First-principles data

At the HSE06 level, TiGe₂O₆ in C2/c shows a calculated minimum direct band gap of 5.20 eV.

At the HSE06 level, SrF₂ in P4/nmm shows a calculated minimum direct band gap of 8.77 eV.

When Sb2O3 (orthorhombic, Pccn) is measured, the optical gap is 3.3 eV. According to r2SCAN+rVV10, Sb₂O₃ in Pnma (spin-unpolarized) has a calculated minimum direct band gap of 3.37 eV.

According to r2SCAN+U, NiFeNbO₄F₂ in Pm has a calculated minimum direct band gap of 2.38 eV and a calculated band gap in the presence of spin-orbit coupling of 2.31 eV.

According to HSE06, LiPbNdIrO₆ in Pc (remark: 4f levels left out) has a calculated minimum direct band gap of 1.10 eV.

At the HSE06 level, NiS in P63/mmc shows a calculated minimum direct band gap of 2.46 eV.

According to HSE06, RbKZrCl3F3 in P-3 has a calculated minimum direct band gap of 6.14 eV and a calculated band gap in the presence of spin-orbit coupling of 6.10 eV.

At the r2SCAN+rVV10 level, Sc₃Se₅ in P2 (spin-unpolarized) shows a calculated minimum direct band gap of 0.76 eV.

At the HSE06 level, (H₃O)₂KV₃(HF)₆F₁₈ in R3̄ shows a calculated minimum direct band gap of 5.23 eV, a calculated density of 1.89 g/cc and an energy relative to competing phases of 10 meV/atom.

According to r²SCAN, La₂ZrO₅ in C2/c has a calculated minimum direct band gap of 3.78 eV.

According to HSEsol, Ba₂Sb₂Te₅ in P2₁2₁2₁ (spin-unpolarized) has a calculated minimum direct band gap of 1.31 eV and a calculated density of 6.03 g/cc.

According to r2SCAN+U, orthorhombic LaFeO₃ has a calculated minimum direct band gap of 2.69 eV.

According to HSE06, ZnGaAlSe4 in I-4 has a calculated minimum direct band gap of 2.80 eV.

According to HSE06, AgCo(SeO₃)₂ in P2₁/c has a calculated minimum direct band gap of 2.11 eV, a calculated density of 5.19 g/cc and an energy relative to competing phases of 60 meV/atom.

At the HSE06 level, KCaAl₂F₉ in C222₁ shows a calculated minimum direct band gap of 9.75 eV.

According to HSE06, VHBr in Pmmn has a calculated minimum direct band gap of 2.20 eV.